First-principles data

- K₂NiPbO₄ (No. 10), ferromagnetic (100) planes stacked antiferromagnetically: HSE (remark: doubtful: it includes the strain energy of another functional's geometry) energy relative to the ferromagnetic start -1.47 meV per Ni atom